DFT (PBEsol) run on S1 Se1 Sn1 Zn1, Se-site Br (BrSe) in a sheet, 25% Br (remark: doubtful) finished: work function = 4.82 eV
HSE06 hybrid DFT run on La2 Mg1 P2, (100) film, about 12 Å thick (on the ordered crystal's own axes) finished: work function = 2.87 eV